{"formula": "Se", "sg": "C2221", "xc": "HSE06+D3(BJ)", "computed band gap [eV]": 1.6, "experiment": "Se (P3121): band gap = 1.8 eV (0 K)"}
{"formula": "Ta4Nb3W", "sg": "P4/mmm, no. 123", "case": "uniaxial strain ∥ [100]: +1.6%", "xc": "r2SCAN meta-GGA", "density of states within about 0.2 eV of the Fermi level [states/eV per atom]": 1.227, "energy relative to the unstrained cell [meV/atom]": 2.062, "uniaxial stress, positive in tension [GPa]": 2.531}
{"formula": "fcc Ar", "sg": "Fm-3m", "case": "at 4 GPa", "xc": "TASK", "mean electron mass [electron masses]": 0.51, "experiment": "Ar (solid, Fm-3m) at ambient pressure: electron mass = 0.5 m_e (from Wannier series of Xe impurity, impurity exciton spectra)"}
{"formula": "bcc copper", "xc": "optB88-vdW", "density of states within about 0.2 eV of the Fermi level [states/eV per atom]": 0.301, "mean Fermi velocity [10⁵ m/s]": 11.28, "energy relative to the fcc structure [meV/atom]": 29.20}